With the study of a defect (r2SCAN, along one configuration coordinate), we obtain for the Cr_Si defect in β-silicon nitride [P6₃/m] a full width at half maximum of the defect emission at 300 K of 0.68 eV and a total Huang-Rhys (HR) factor of the defect centre of 7.8.

Calculations on the Mn_Si defect in 3C-silicon carbide with the study of a defect (r2SCAN, along one configuration coordinate) yield a full width at half maximum of the defect emission at 300 K of 0.39 eV and a total Huang-Rhys (HR) factor of the defect centre of 3.9.

Calculations on the Y_Hf defect in Hf₃TiO₈ [I-42m] with the study of a defect (r2SCAN, along one configuration coordinate) yield a full width at half maximum of the defect emission at 300 K of 0.66 eV and a total Huang-Rhys (HR) factor of the defect centre of 25.4.

With the study of a defect (r2SCAN, along one configuration coordinate), we obtain for the Zn_Sc defect in zircon-type scandium vanadate a full width at half maximum of the defect emission at 300 K of 0.55 eV and a total Huang-Rhys (HR) factor of the defect centre of 9.9.

With the study of a defect (r2SCAN+rVV10, along one configuration coordinate), we obtain for the Rh_C defect in rhombohedral C60 polymer (carbon) [R-3m] a full width at half maximum of the defect emission at 300 K of 0.15 eV.

Calculations on V on W's site in W3MoSe8 [P-6m2] with the study of a defect (r2SCAN+rVV10, along one configuration coordinate) yield a full width at half maximum of the defect emission at 300 K of 0.05 eV.

With the study of a defect (r2SCAN+rVV10, along one configuration coordinate), we obtain for the Cu_Zn defect in Cd₇ZnTe₈ [F-43m] a full width at half maximum of the defect emission at 300 K of 0.12 eV.

Calculations on the Zn_Al defect in Al₁₇O₂₁N₃ [P1] with the study of a defect (r2SCAN, along one configuration coordinate) yield a full width at half maximum of the defect emission at 300 K of 0.81 eV and a total Huang-Rhys (HR) factor of the defect centre of 17.7.

Calculations on the Ti_V defect in Bi₂₄V₂O₄₁ [P222] with the study of a defect (r2SCAN, along one configuration coordinate) yield a full width at half maximum of the defect emission at 300 K of 0.56 eV and a total Huang-Rhys (HR) factor of the defect centre of 16.9.

With the study of a defect (r2SCAN+rVV10, along one configuration coordinate), we obtain for Mn on S's site in KSO2Br [Pmmn] a full width at half maximum of the defect emission at 300 K of 0.63 eV and a total Huang-Rhys (HR) factor of the defect centre of 25.6.

Calculations on the Co_Al defect in GaAl₃P₄ [P-43m] with the study of a defect (r2SCAN, along one configuration coordinate) yield a full width at half maximum of the defect emission at 300 K of 0.31 eV and a total Huang-Rhys (HR) factor of the defect centre of 7.7.

Calculations on the Ti_Ta defect in Li₅TaO₅ [C2/m] with the study of a defect (r2SCAN, along one configuration coordinate) yield a full width at half maximum of the defect emission at 300 K of 0.78 eV and a total Huang-Rhys (HR) factor of the defect centre of 20.6.

With the study of a defect (r2SCAN+rVV10, along one configuration coordinate), we obtain for Co on B's site in h-BN [P63/mmc] a full width at half maximum of the defect emission at 300 K of 0.52 eV and a total Huang-Rhys (HR) factor of the defect centre of 3.7.

With the study of a defect (r2SCAN, along one configuration coordinate), we obtain for the Mg_Ga defect in monoclinic gallium oxide a full width at half maximum of the defect emission at 300 K of 0.65 eV and a total Huang-Rhys (HR) factor of the defect centre of 20.3.

With the study of a defect (r2SCAN, along one configuration coordinate), we obtain for the Cu_Zr defect in Pb₈Zr₅Ti₃O₂₄ [Pm] a full width at half maximum of the defect emission at 300 K of 0.70 eV and a total Huang-Rhys (HR) factor of the defect centre of 58.4.

With the study of a defect (r2SCAN, along one configuration coordinate), we obtain for the Bi_Se defect in Ag₂Ga₂Se₃S [C2] a full width at half maximum of the defect emission at 300 K of 0.28 eV and a total Huang-Rhys (HR) factor of the defect centre of 15.5.